First-principles data

Si–Si oxidation by HO2⁻(aq) in silicon modeled as the SiH2(OH)-SiH2OH cluster (stepwise oxidative pathway, 1 M etchant, 3 added explicit waters) was studied in r2SCAN-D4/SMD//B3LYP-D4 (remark: this method missed its lab check), where its ΔG‡(25 °C, largest rise from reactants or any earlier minimum) equals 30.7 kJ/mol and its common logarithm of the transition-state theory (TST) rate per bond per second in 1 molar etchant at 25 °C equals 7.4.